Computed values

Sr$_2$ScSbO$_6$ (space group C2/m) was studied in DFT (PBEsol), where its conduction-band effective mass equals 0.59 m_e.

Within HSE03, MnFe$_2$Co$_3$ (space group P4/mmm) is found to have a density of states N(E) averaged over approximately E$_F$ ± 0.2 eV of 0.286 states/eV per atom, a spin polarisation near the Fermi level of -27.28 % and a max. atomic spin moment m$_s$ of 3.672 Bohr magnetons.